At the PBEsol level, B$_\text{N}$ in CHf$_3$N$_2$ (P$\bar{3}$m1) (B doping level: 5.56%) shows a density of states within about 0.4 eV of the Fermi energy of 0.246 states/eV per atom.